DFT results

Task: estimate the vdW-DF2 result for ordered Sn1.5Si1.5Pb2 in Imm2 (remark: doubtful: it includes the strain energy of another functional's geometry).
Answer: ΔHf 0.33 eV/atom

Q: What does DFT (PBEsol) give for Hf3TiC2Se2 in P-3m1?
A: The ΔHf is -1.24 eV/atom.